We ran PBEsol on Pd at an interstitial site (Pdᵢ) in cubic boron monoarsenide (F4̄3m, No. 216) (in the lowest form on its migration path) (remark: not checked against measurements) and found that its relaxation volume in charge state 0 is 18.6 Å³.
We ran harmonic transition-state theory on optB88-vdW//rev-vdW-DF2 on the reaction Cu(Me-amd)* → Cu(CH3NC(CH3)NCH2)* + H* on Al-terminated θ-CuAl2(001) precovered with 16.4 H per nm² (1.46 nm² cell, Me-amd: N,N'-dimethylacetamidinate) (remark: the same calculation in rev-vdW-DF2 missed its lab check on clean surfaces' barriers; the surface itself rearranges; the layer rearranges into a higher form than its reference, and a lower one may exist; an adsorbed state may be short-lived; it may split as it lands; the barrier may be too high, as the path starts above the reactants' lowest state; the search may have missed a lower arrangement of the layer; may include a further rebuilding of the surface; may be too fast, as any rise to the separated fragments isn't counted) and found that its log10 of the rate constant of the forward reaction in s⁻¹ at 200 °C is 0.7, its log10 of the rate constant of the forward reaction in s⁻¹ at 300 °C is 2.7 and its log10 of the rate constant of the forward reaction in s⁻¹ at 400 °C is 4.2.
We ran ωB97M-V/C-PCM//B3LYP-D4 on the attack of HF on SiF₃-OGa(OH)₂(H₂O) (a cluster representing gallium silicate) that breaks the Si–O bond in water (3 further explicit waters, etchant at 1 mol/L, an alternative to the lowest path found, associative path) (remark: this method missed its lab check; the metal has fewer neighbors than in many solids, so may react far more easily than its film; the metal may hold too few waters; forms with a further bridge, which can be much lower, were left out) and found that its Δ‡G at 25 °C (greatest increase from the reactants or any preceding local minimum) is 40.7 kJ/mol.
We ran LAK on r²SCAN geometries on an H atom (neighbours Zn at 1.63 Å (which has 3 O), Zn at 1.68 Å (3 O); nearest O at 2.86 and 2.86 Å) at an O vacancy holding one H (charge +1; as H on metal; the missing O was bonded to 1 Ga and 2 Zn; nearest metals Zn at 1.7 Å, Zn at 1.9 Å, Ga at 2.4 Å, Zn at 2.8 Å and Zn at 2.8 Å) in amorphous ternary oxide containing gallium and zinc in a mole ratio of 1 to 5 (remark: such values missed their lab check, which had only other elements; a learned potential made the glass) and found that its nuclear quadrupole coupling constant C_Q of ²H is 0.066 MHz and its quadrupolar asymmetry is 0.42.